First-principles data

polycrystalline bcc Mo interconnect line with no liner, aspect ratio 2, 295 K, diffuse walls, grain length = line width
functional: r²SCAN + a Boltzmann-Landauer line model
remark: not checked against measurements; some of the line model's inputs missed their lab checks
resistivity from phonon scattering: 5.29 μΩ cm
resistivity added by wall scattering (10 nm wide trench): 4.61 μΩ cm
resistivity added by wall scattering (20 nm wide trench): 2.26 μΩ cm

a polycrystalline hcp Ru interconnect line with no liner, trench twice as deep as wide, 295 K, diffuse walls, grains as long as the conductor is wide
functional: r²SCAN + a Boltzmann-Landauer line model
remark: not checked against measurements; some of the line model's inputs missed their lab checks; the functionals differ widely on the bulk resistivity
resistivity from phonon scattering: 6.45 μΩ cm
resistivity added by wall scattering (10 nm wide trench): 3.63 μΩ cm
resistivity added by wall scattering (20 nm wide trench): 1.77 μΩ cm

polycrystalline fluorite CoSi2 interconnect line with no liner, aspect ratio 2, 295 K, diffuse walls, grain length = line width
functional: r²SCAN + a Boltzmann-Landauer line model
remark: not checked against measurements; some of the line model's inputs missed their lab checks
resistivity from phonon scattering: 8.76 μΩ cm
resistivity added by wall scattering (10 nm wide trench): 6.66 μΩ cm
resistivity added by wall scattering (20 nm wide trench): 3.19 μΩ cm

polycrystalline CsCl-type RuAl interconnect line with no liner, aspect ratio 2, 295 K, diffuse walls, grain length = line width
functional: r²SCAN + a Boltzmann-Landauer line model
remark: not checked against measurements; some of the line model's inputs missed their lab checks
resistivity from phonon scattering: 6.68 μΩ cm
resistivity added by wall scattering (10 nm wide trench): 4.14 μΩ cm
resistivity added by wall scattering (20 nm wide trench): 1.97 μΩ cm